1. bare TiN(100), tricarbonyl(trimethylenemethane)ruthenium adsorbed on a full inhibitor layer of pentanenitrile (bound by BuCN → C5H8N* + ½ H2; 2.8 per nm²), less one molecule per cell,, 1.78 nm² cell: rev-vdW-DF2//r2SCAN+rVV10 (remark: not checked against measurements) molecular adsorption energy (negative if bound) -0.92 eV